First-principles data

r²SCAN gives MgLuNi2P2 [P-3m1, trigonal] a (ρλ)_c of 92.99 10⁻¹⁶ Ω m².
r²SCAN gives Y2VPO8 [I-4m2, tetragonal] (remark: without LO-TO splitting) a top zone-centre optical mode of 1031 cm^-1.
PET-OMat-S (machine-learned potential) gives Ca2RhCuGa [Imm2, orthorhombic] a V/N of 20.9 Å³ per atom.
SevenNet-0 (machine-learned potential) predicts that Zr2GaC MAX phase has a VRH shear modulus G of 42.06 GPa, an aggregate Young's modulus Y (VRH) of 113.0 GPa, an elastic stiffness constant C11 of 171.5 GPa, an elastic stiffness constant C12 of 81.14 GPa, an elastic stiffness constant C13 of 101.5 GPa and an elastic stiffness constant C33 of 174.9 GPa.
rMS-RPBEl predicts that LaScPt2Zn [I-4m2, tetragonal] ((001) plane strained biaxially by +1.5%) has a V/N of 21.2 Å³ per atom.
GGA-PBEsol predicts that CaLu2Au3 [P4/mmm, tetragonal] has an incompressibility of 82 GPa.
HSE gives In7Sn3 [C2/m, monoclinic] a calculated VBM–CBM gap of 0.00 eV.
GGA-PBEsol gives NbCo2B2 [I4/mmm, tetragonal] a formation energy of -0.62 eV per atom.
r²SCAN+rVV10 gives Mo2SSeTe2 [R3m, rhombohedral] ((0001) plane strained biaxially by +1.2%) a cell parameter a of 3.431 angstrom, a c-axis lattice parameter of 39.71 angstrom, a volumetric mass density of 6.869 g/cc, a ⟨d_NN⟩ of 2.570 angstrom, a shortest Se–neighbor distance in the first coordination shell of 2.544 angstrom and a distance from Se to its farthest first-shell neighbor of 2.544 angstrom.
PBEsol+DMFT predicts that LaRhSn3 [I4mm, tetragonal] has a largest long-lived d-shell local moment in the paramagnetic state of 0.022 μB, a max. d-shell μ_inst of 1.123 μB and a mass enhancement m*/m of 1.023.
HSE06+D3(BJ) predicts that Sb2OSe2 [C2/m, monoclinic] has a calculated direct band gap of 1.319 eV, a VRH shear modulus G of 27.10 GPa, an aggregate Young's modulus Y (VRH) of 65.40 GPa and a Poisson's ratio (Voigt–Reuss–Hill average) of 0.206.
PET-OMat-S (machine-learned potential) gives B2NP [P-4m2, tetragonal] ((110) plane strained biaxially by -3%) a V/N of 8.2 Å³ per atom.